DFT results

HSE06 on r2SCAN geometries predicts that Nb-doped In$_{2}$O$_{3}$ (Ia-3, 6.25% of In sites substituted, 1.9×10²¹ cm⁻³) (neutral dopant in a periodic supercell, site coordinated by 6 O, undoped r2SCAN lattice parameters, site symmetry 2, without SOC) (remark: not checked against measurements; another form is close in energy, and other methods may prefer it) has a mean energy of the third-lowest majority-spin Nb d level in the conduction band (above the valence band edge) of 5.93 eV, a bottom of the third-lowest majority-spin Nb d level in the conduction band (above the valence band edge) of 5.88 eV, a top of the third-lowest majority-spin Nb d level in the conduction band (above the valence band edge) of 5.96 eV, a filling of the third-lowest majority-spin Nb d level in the conduction band of 0.0 % and a share on Nb of the third-lowest majority-spin Nb d level in the conduction band of 51 %.
TASK on r2SCAN geometries gives heavily Nb-doped ZnO (P6₃mc) at a doping level of 8.8×10²⁰ cm⁻³ (2.08% of Zn replaced) (periodic array of neutral dopants, at the undoped r2SCAN lattice, site symmetry m, no spin-orbit coupling) (remark: not checked against measurements; another form is close in energy, and other methods may prefer it; dopant states pin the Fermi level, so the carrier count is an estimate) a mean energy of the third-lowest majority-spin Nb d level in the conduction band (above the valence band edge) of 5.18 eV, a bottom of the third-lowest majority-spin Nb d level in the conduction band (above the valence band edge) of 4.78 eV, a top of the third-lowest majority-spin Nb d level in the conduction band (above the valence band edge) of 5.51 eV, a filling of the third-lowest majority-spin Nb d level in the conduction band of 0.0 % and a share on Nb of the third-lowest majority-spin Nb d level in the conduction band of 50 %.